Computed values

r²SCAN run on SiC (P63mc), hydrogen interstitial at the 90-degree Si-core basal-plane Shockley partial, 4H polytype, Burgers vector 1/3⟨1-100⟩, line along ⟨11-20⟩, glide plane (0001), core structure: glide set, with the single-period reconstruction, one defect per 12.3 Å of line finished: H nearest-neighbour distance at the dislocation core (q = +1) = 1.48 Å, Löwdin atomic charge of H at the dislocation core (defect charge state +1) = -0.13 e, lowest-energy site to core center distance (q = +1) = 2.5 Å, percentage excess in Voronoi volume, in the pristine core, at its preferred site in charge state +1 = 2.8 %
r²SCAN run on Si (Fd-3m), H interstitial at the Lomer dislocation, Burgers vector 1/2⟨110⟩, line along ⟨110⟩, glide plane (001), core structure: 5/7 ring, one defect per 15.4 Å of line (remark: the crystal between the cell's cores is strongly sheared) finished: distance between hydrogen and its closest atom in the bulk, charge +1 = 1.59 Å, Löwdin charge of H in the bulk, charge state +1 = -0.11 e